compound & symmetry & system & functional & result \\
\hline
cubic zirconium trialuminide & - & - & SevenNet-l3i5 (machine-learned potential) & lowest optical phonon at the zone centre (negative if imaginary) 152.1 cm⁻¹ \\
Ca2RuIrGaSi & #25 & - & PBEsol & bulk modulus 65 GPa \\
MgNiCuZn & F-43m & at 2.5 GPa & WC & theoretical band gap 0.00 eV \\
Ag2Au & #139 & (001) plane strained biaxially by +2% & r2SCAN & lowest optical phonon at the zone centre (negative if imaginary) 84.79 cm⁻¹ \\
TiMnTe4 & #164 & external pressure of 1 GPa & HSE06 & theoretical band gap 0.00 eV \\
SnGePAs & #160 & - & LDA & volume 23.6 Å³ per atom \\
CrB-type nickel monoboride & - & sheared by +6.75% between the [100] and [010] axes & r2SCAN & lowest optical phonon at the zone centre (negative if imaginary) 207.0 cm⁻¹ \\
BePbSb2 & #122 & (100) plane strained biaxially by -1% & PET-OMAD-S (machine-learned potential) & energy relative to the unstrained cell 1.055 meV/atom; mean in-plane stress, positive in tension -0.603 GPa \\